| Compound | Case | Functional | Remark | Result |
|---|---|---|---|---|
| H2O + Si(SiH3)3(OSiH3) → Si(OH)(SiH3)2(OSiH3) + SiH4 (in water) | undissociated molecules at 1 mol/L in pure water, no explicit solvent | LC-ωPBE-D3(BJ)/SMD//B3LYP-D4 | checked against only a few measurements | ΔG_rxn at 25 °C -84.1 kJ/mol |
| second transition state in the aqueous cleavage of the Ge-O bond of Ge(OH)2F-OGe(OH)3 (a cluster model of GeO2) by acid hydrolysis with H3O⁺ | 3 further explicit waters, etchant at 1 mol/L, associative path; at this point: H transfer | ωB97M-V/SMD//B3LYP-D4 | - | Ge-O WBO (bond to leaving group) 0.69; partial charge on the central Ge from IAO population analysis 1.79 e; IAO charge on the leaving O -0.93 e |